With HSE06 on r2SCAN geometries, we obtain for an O atom (bonded to 1 In, 1 Ga and 1 Zn; 2.74 Å from the defect) at an O vacancy (charge 0; the missing O was bonded to 1 In, 1 Ga and 2 Zn; nearest metals Ga at 1.6 Å, Zn at 1.9 Å, Zn at 2.5 Å, In at 2.5 Å and Ga at 3.5 Å) in amorphous InGaZnO₄ cooled from the melt at 3 K/ps (remark: such values missed their lab check; a learned potential made the glass) a quadrupole coupling C_Q of ¹⁷O of 6.18 MHz.
Calculations on electron-impact ion-pair formation of I⁺ and F⁻ from gas-phase IF with CCSD(T)//ωB97X-D3(BJ) (remark: not checked against measurements) yield a thermochemical threshold energy at 0 K of 9.62 eV.
Calculations on the dissociation step *Al(CH₃)I₂ → *AlI₂ + *CH₃ on the (111) facet of Al₃Sc terminated by both Al and Sc with RPBE//rev-vdW-DF2 (remark: this method puts whole depositions too far uphill) yield a reaction energy (each species adsorbed separately) of 0.51 eV.
With ωB97M-V//ωB97X-D3(BJ), we obtain for the gas-phase dissociation Hf(NMe2)2(OMe) → Hf(NMe2)2 + OCH3 (remark: not checked against measurements) a bond dissociation energy at 0 K of 4.83 eV.